Q: What does PBEsol give for Pb substituting for Sb (6-fold site) in CaSb2 (P21/m) (1 in 16)?
A: The substitution energy is 0.34 eV.

Task: estimate the LDA result for P substituting for O (2-fold site) in ZnWO4 (P2/c) (1 in 16) (remark: doubtful: it includes the strain energy of another functional's geometry).
Answer: substitution energy 7.38 eV

Q: What does PBEsol give for O_N in c-boron nitride (site fraction 1/27)?
A: The substitution energy is 2.09 eV.

Task: estimate the PBE result for Zn substituting for Mn in Ti2MnOs (Fm-3m) (1 in 8).
Answer: substitution energy 0.19 eV